DFT results

At the optB86b-vdW level, an antiparallel bilayer of MoS2 in AbA AcA stacking (stacking sequence read from the bottom up, capital letters denote anions) (remark: not checked against measurements; sensitive to the choice of valence shells) shows a relative energy with respect to AbA BaB stacking of 66.77 meV per unit cell and a vdW gap d_vdW (atomic plane to atomic plane) of 3.607 angstrom. At the rev-vdW-DF2 on r2SCAN+rVV10 geometries level, the reaction B-C + H2O → B-OH + H-C of one molecule with one B-C bond in amorphous SiBCN with 8 at.% H (Si28B24N54C8H10 model) (lowest-lying among such bonds considered) (remark: the same calculation in r2SCAN+rVV10 missed its lab check on reaction energies; the glass is a bond-switching model; this glass's gap and easiest reactions may be those of defects) shows a ΔE_rxn (vs. free molecule + empty glass, negative = favourable) of -2.27 eV. At the r2SCAN+rVV10 level, (cyclopentadienyl)tris(dimethylamido)hafnium adsorbed on a full inhibitor layer of 1,3-dimethylimidazol-2-ylidene (bound by IMe → C5H7N2* + ½ H2; 3.4 per nm²), less one molecule per cell, on bare W(110) (1.48 nm² cell) (remark: not checked against measurements) shows a molecular adsorption energy (negative if bound) of -1.02 eV. At the RPBE//rev-vdW-DF2 level, the reaction SiF2* → SiF* + F* on Ir(111) shows a reaction barrier measured from the adsorbed reactant of 1.39 eV and a saddle-point energy with respect to the gaseous reactant of -1.25 eV. According to HSE06 band edges on the r2SCAN+rVV10 line-up, a shorted capacitor of polar (Pca21) HfO2 (001) between Mo(110) electrodes (8 cation planes thick, bcc Mo strained to fit the film, abrupt single-domain model, polarization counted from cubic fluorite) (remark: this method missed its lab check) has a Schottky barrier for electrons ΦBn (P away from the contact) of 2.44 eV, an n-type Schottky barrier with polarisation pointing towards the interface of 2.67 eV, a Φp (P pointing away from the interface) of 3.71 eV and a p-type Schottky barrier with polarisation pointing towards the interface of 3.49 eV. According to rev-vdW-DF2//r2SCAN+rVV10, the reaction SiHCl3(g) → SiCl3* + H* (dissociative adsorption; SiCl3 goes to the Ge atom and H to the Si atom) at neighbouring atoms of two dimers in one row (bare Si and bare Ge) on clean Si(001) 2×1 (2.36 nm² supercell) (remark: r2SCAN+rVV10 missed its lab check on barriers; the path was followed in a higher electronic state) has an activation barrier relative to the adsorbed state of 0.39 eV, a ΔE‡ measured from the infinitely separated reactants of -0.02 eV, a reverse barrier of 1.60 eV and an energetic span of the reaction path (largest rise from any state to a later one) of 0.39 eV. According to CCSD(T)//PBE0-D3(BJ), the gas-phase reaction TiCp2(OMe)2 → TiCp2(OMe) + OMe (remark: not checked against measurements) has a DH_298 (bond dissociation enthalpy) of 300.6 kJ/mol. At the r2SCAN+rVV10 level, CF adsorbed on amorphous HfO2 with 6.7 OH per nm² (coverage 0.84 per nm², intact) (remark: one small patch, and a learned potential made the glass; at best metastable, as a reacted form is lower in r2SCAN+rVV10; a bond of the surface opens) shows an E_def,surf of 2.00 eV, a deformation energy of the adsorbate of 0.25 eV, an interaction energy (E_int) of the distorted fragments, adsorbate and surface of -4.89 eV, a nonlocal dispersion contribution to the adsorption energy of -0.17 eV, a change in zero-point energy upon adsorption of 0.11 eV and a maximum adsorbate vibrational wavenumber (harmonic approximation) of 1230 1/cm. According to ωB97M-V//r2SCAN+rVV10, CF2 on Si(111) terminated by one CH3 group per surface Si atom (non-dissociative adsorption, θ = 0.87 nm⁻²) (remark: not checked against measurements; at best metastable, as a reacted form is lower in r2SCAN+rVV10) has an adsorption energy, defined as E(adsorbate/surface) − E(surface) − E(free adsorbate) of -0.13 eV. According to PBEsol, Ti3B4 in Immm (r2SCAN structure, axes a < b < c) has a G/A (ballistic) across (001) of 0.410 ×10¹⁵ S/m², a G/A (ballistic) across (100) of 0.723 ×10¹⁵ S/m², a G/A (ballistic) across (010) of 0.425 ×10¹⁵ S/m², a G/A (ballistic) across (110) of 0.623 ×10¹⁵ S/m², a G/A (ballistic) across (101) of 0.713 ×10¹⁵ S/m² and a G/A (ballistic) across (011) of 0.429 ×10¹⁵ S/m². At the ωB97M-V/SMD//B3LYP-D4 with no outer waters level, [Co(HO2)3(H2O)3]⁻(aq) (octahedral, quartet, ligand bound by 3 O, protonated at O ×3; ligand, in any protonation state: peroxide) shows a lowest Wiberg bond order from Co to the ligand's O of 0.21, a highest Wiberg bond order from Co to the ligand's O of 0.28, a min. Co–O(aqua) Wiberg bond order (WBO) of 0.11 and a largest Co–O(water) Wiberg bond index of 0.12. According to ωB97M-V/SMD//B3LYP-D4, the aqueous cleavage of the Si-Si bond of Si(OH)3-SiH3 (a cluster model of silicon) by water (helped by ethylenediamine) (3 further explicit waters, etchant at 1 mol/L, associative path) (remark: this method missed its lab check) has a maximum Gibbs energy rise from the reactants or any minimum to a later transition state at 25 °C of 51.3 kJ/mol, a base-10 logarithm of the per-bond Eyring rate in s⁻¹ at 25 °C and an etchant concentration of 1 mol L⁻¹ of 3.8 and a dilute-limit log k at 25 °C (k = second-order Eyring rate constant per bond in M⁻¹ s⁻¹) of 4.2. According to harmonic transition-state theory on RPBE//rev-vdW-DF2, the reaction Ti(CH3CH(CH2)CH3)Br3* → Ti(CH3C(CH2)CH3)Br3* + H* on Al-terminated γ-TiAl(110) (remark: further bonds break past the saddle) has a log₁₀ of the forward rate constant kf (s⁻¹) at 200 °C of 5.1, a log₁₀ of the forward rate constant kf (s⁻¹) at 300 °C of 6.5, a log₁₀ of the forward rate constant kf (s⁻¹) at 400 °C of 7.5 and a base-10 logarithm of the per-site reverse rate constant in s⁻¹ at 300 °C and unit coverages of 9.6. According to HSE06, the point defect C_{O} in ζ-diniobium pentoxide (site 8f (2 Nb, ⟨d⟩ = 1.94 Å), chemical potentials of the pure elements) (remark: a lower state may be missing; an unsure finite-size correction; not checked against measurements) has a defect formation energy at mid-gap of 0.41 eV, an equilibrium charge state for a mid-gap Fermi level of 6 e and a formation energy (charge +6, Fermi level at VBM) of -12.10 eV. At the ωB97M-V//r2SCAN+rVV10 level, atomic S adsorbed on hydroxylated monoclinic ZrO2(-111), with 4.5 bridging OH per nm² (areal density of adsorbates: 0.75 nm⁻²) (remark: not checked against measurements) shows an adsorption energy, defined as E(adsorbate/surface) − E(surface) − E(free adsorbate) of -2.33 eV. At the RPBE ΔSCF on r2SCAN+rVV10 geometries level, a C atom (in C2H5Zn; bonded to 2 H, C and Zn) of reacted ZnEt2 (split into C2H5Zn (on Mo) and C2H5 (on Mo)) on Mo(110) slab with a p(2×1) array of O adatoms in threefold-coordinated hollows (½ monolayer) (adsorbed at an areal density of 0.89/nm²) (remark: not checked against measurements; other products may be lower) shows a core-level C 1s binding-energy shift (relative to C bonded to 2 H, C and Zn in gaseous ZnEt2, after adding the adsorbate-free surface's work function) of -1.28 eV.